Computed values

GGA-PBEsol predicts that AlInGa2N2As2 (Pmm2) (1 + 1 superlattice) has an average bond length from Al to its 2 closest atoms of 2.021 Å.